When a Zn atom (neighbours O at 1.92, 2.08 and 2.13 Å; H at 1.63 Å; nearest metal Ga at 3.14 Å; 1.63 Å from the defect) at interstitial H (charge -1; as H on metal; nearest metals Zn at 1.6 Å, Ga at 1.9 Å, Zn at 2.7 Å, Zn at 3.0 Å and Zn at 3.6 Å) in InGaZnO$_{4}$ in the amorphous phase is calculated with HSE06 ΔSCF on r2SCAN geometries (remark: not checked against measurements; a learned potential made the glass; usually not the lowest form at this charge; without the cell's charged background, about 0.2 eV higher per unit of positive charge), the core-level Zn 2p binding-energy shift (relative to its element's mean in the defect-free film) is 0.06 eV.

We ran HSE06 ΔSCF on r2SCAN geometries on a Zn atom (with a share of the trapped electrons; neighbours O at 2.05, 2.07 and 2.21 Å; nearest metal Zn at 2.50 Å; 2.33 Å from the defect) at interstitial H (charge -1; as a hydroxyl; nearest metals Zn at 2.3 Å, Zn at 2.4 Å, Ga at 2.5 Å, Zn at 2.5 Å and Zn at 2.6 Å) in a-Ga-Zn-O (cation ratio Ga:Zn = 1:5) (remark: not checked against measurements; a learned potential made the glass; it may ionize in a larger cell; metals trap two of the electrons, and in HSE06 such forms are almost never as stable as charge +1; includes a lasting rearrangement of the glass; without the cell's charged background, about 0.2 eV higher per unit of positive charge) and found that its core-level Zn 2p binding-energy shift (relative to its element's mean in the defect-free film) is -0.19 eV.